r2SCAN + SOC + Boltzmann transport with a constant mean free path gives B2 ScAu (structure optimized with r2SCAN) (remark: not checked against measurements; the lattice has imaginary phonons at 295 K in one or more functionals) a transverse orbital magnetoresistance Δρ/ρ (averaged over three axes, with field times mean free path at 100 T nm) of 0.52 %, a transverse orbital magnetoresistance Δρ/ρ (averaged over three axes, with field times mean free path at 1000 T nm) of 16 %, a longitudinal orbital magnetoresistance Δρ/ρ (averaged over three axes, with field times mean free path at 100 T nm) of 0.087 % and a longitudinal orbital magnetoresistance Δρ/ρ (averaged over three axes, with field times mean free path at 1000 T nm) of 2.7 %. r2SCAN + SOC + Boltzmann transport with a constant mean free path predicts that beta-ZrSi (DFT-r2SCAN optimised structure, c0 < a0 < b0) (remark: not checked against measurements) has a transverse orbital magnetoresistance Δρ/ρ (averaged over three axes, with field times mean free path at 100 T nm) of 2.0 %, a transverse orbital magnetoresistance Δρ/ρ (averaged over three axes, with field times mean free path at 1000 T nm) of 59 %, a longitudinal orbital magnetoresistance Δρ/ρ (averaged over three axes, with field times mean free path at 100 T nm) of 1.2 % and a longitudinal orbital magnetoresistance Δρ/ρ (averaged over three axes, with field times mean free path at 1000 T nm) of 23 %. PBEsol + Boltzmann transport with a constant mean free path predicts that Ru2Si in No. 62 (after r2SCAN structural relaxation, unit cell with b < a < c) (remark: not checked against measurements) has a transverse orbital magnetoresistance Δρ/ρ (averaged over three axes, with field times mean free path at 100 T nm) of 1.7 %, a transverse orbital magnetoresistance Δρ/ρ (averaged over three axes, with field times mean free path at 1000 T nm) of 37 %, a longitudinal orbital magnetoresistance Δρ/ρ (averaged over three axes, with field times mean free path at 100 T nm) of 0.78 % and a longitudinal orbital magnetoresistance Δρ/ρ (averaged over three axes, with field times mean free path at 1000 T nm) of 16 %. PBEsol + Boltzmann transport with a constant mean free path predicts that NbPS in No. 71 (r²SCAN geometry, a < b < c setting) (remark: not checked against measurements) has a transverse orbital magnetoresistance Δρ/ρ (averaged over three axes, with field times mean free path at 100 T nm) of 1.7 %, a transverse orbital magnetoresistance Δρ/ρ (averaged over three axes, with field times mean free path at 1000 T nm) of 55 %, a longitudinal orbital magnetoresistance Δρ/ρ (averaged over three axes, with field times mean free path at 100 T nm) of 0.52 % and a longitudinal orbital magnetoresistance Δρ/ρ (averaged over three axes, with field times mean free path at 1000 T nm) of 12 %. HSE06 + Boltzmann transport with a constant mean free path predicts that YZnGa in No. 194 (structure optimized with r2SCAN) (remark: not checked against measurements) has a transverse orbital magnetoresistance Δρ/ρ (averaged over three axes, with field times mean free path at 100 T nm) of 1.8 %, a transverse orbital magnetoresistance Δρ/ρ (averaged over three axes, with field times mean free path at 1000 T nm) of 52 %, a longitudinal orbital magnetoresistance Δρ/ρ (averaged over three axes, with field times mean free path at 100 T nm) of 0.56 % and a longitudinal orbital magnetoresistance Δρ/ρ (averaged over three axes, with field times mean free path at 1000 T nm) of 10 %. r2SCAN + SOC + Boltzmann transport with a constant mean free path predicts that ScPt2Si in No. 63 (r²SCAN geometry, a < c < b setting) (remark: not checked against measurements) has a transverse orbital magnetoresistance Δρ/ρ (averaged over three axes, with field times mean free path at 100 T nm) of 0.91 %, a transverse orbital magnetoresistance Δρ/ρ (averaged over three axes, with field times mean free path at 1000 T nm) of 34 %, a longitudinal orbital magnetoresistance Δρ/ρ (averaged over three axes, with field times mean free path at 100 T nm) of 0.19 % and a longitudinal orbital magnetoresistance Δρ/ρ (averaged over three axes, with field times mean free path at 1000 T nm) of 6.3 %. r2SCAN + Boltzmann transport with a constant mean free path gives SrIr2B2 in No. 70 (r²SCAN geometry, a < b < c setting) (remark: not checked against measurements) a transverse orbital magnetoresistance Δρ/ρ (averaged over three axes, with field times mean free path at 100 T nm) of 1.9 %, a transverse orbital magnetoresistance Δρ/ρ (averaged over three axes, with field times mean free path at 1000 T nm) of 59 %, a longitudinal orbital magnetoresistance Δρ/ρ (averaged over three axes, with field times mean free path at 100 T nm) of 0.80 % and a longitudinal orbital magnetoresistance Δρ/ρ (averaged over three axes, with field times mean free path at 1000 T nm) of 14 %. r2SCAN + Boltzmann transport with a constant mean free path predicts that YTe2 in No. 129 (structure optimized with r2SCAN) (remark: not checked against measurements; without dispersion, so weakly bound layers or chains may lie too far apart) has a transverse orbital magnetoresistance Δρ/ρ (averaged over three axes, with field times mean free path at 100 T nm) of 1.3 %, a transverse orbital magnetoresistance Δρ/ρ (averaged over three axes, with field times mean free path at 1000 T nm) of 61 %, a longitudinal orbital magnetoresistance Δρ/ρ (averaged over three axes, with field times mean free path at 100 T nm) of 0.15 % and a longitudinal orbital magnetoresistance Δρ/ρ (averaged over three axes, with field times mean free path at 1000 T nm) of 3.1 %.